{"formula": "Ba3LaY3O9", "sg": "R3", "xc": "PBEsol", "remark": "doubtful: the cell and its end members may not have kept one structure", "energy of mixing from Ba3Y4O9 and Ba3La4O9 in the R3 structure [meV/atom]": 1.883}